{"compound": "ZrO2", "system": "(100)-oriented film, film thickness ~7 Å", "method": "HSE06@PBE", "E_vac − E_CBM [eV]": 3.2}
{"compound": "Hf2TiC3(010) slab", "space_group": "Immm, orthorhombic", "system": "slab thickness = 4.5 Å", "method": "PBEsol", "remark": "doubtful: the k-mesh, or the interpolation on it, may be too coarse", "mean density of states in a window of roughly ±0.2 eV centred on EF [states/eV per atom]": 0.131}
{"compound": "WTaSeTe3", "space_group": "P3m1, trigonal", "system": "In dopant on a W site (InW), sublattice concentration 1/4", "method": "r2SCAN+rVV10", "mean density of states in a window of roughly ±0.4 eV centred on EF [states/eV per atom]": 0.603}
{"compound": "MgCd4HgSeS5", "space_group": "Cm, monoclinic", "method": "r2SCAN", "direction-averaged hole mass mh (harmonic mean) [m0]": 0.424, "MgCd4HgSe6–MgCd4HgS6 mixing energy (Cm endmembers as reference) [meV per atom]": 6.366}